GGA-PBE gives K2ZnZrO4 [No. 216] an a of 8.966 Å, a mass density of 2.753 g cm⁻³ and an average distance from each atom to its closest neighbor of 2.381 Å.